DFT results

tetragonal molybdenum disilicide (I4/mmm, No. 139), Si randomly substituted for Mo, c = 12.2/100 per lattice site, or 37% relative to Mo sites only by DFT (PBEsol) (remark: the lattice partly rebuilt itself on relaxing) → shortest distance from Mo to the nearest Mo 3.07 Å, shortest distance from Mo to the nearest Si 2.46 Å, shortest distance from Si to the nearest Si 2.30 Å